Simulation summary

transition-state theory on r2SCAN+rVV10 gives the reaction [C6H5N]H* + AlH3(NMe3) → [C6H5N]AlH2(NMe3)* + H2 (AlH3(NMe3) = trihydrido(trimethylamine)aluminium) at a full inhibitor layer of aniline (bound by aniline → C6H6N* + ½ H2; 4.5 per nm²) on clean TiN(100) surface (1.78 nm² cell, gas at 10 Pa) (remark: not checked against measurements; with estimated vibrations) a log10 of the reverse rate constant in s⁻¹ at 250 °C of 4.4 and a log10 of the probability of reaction per gas-surface collision at 250 °C of -21.3.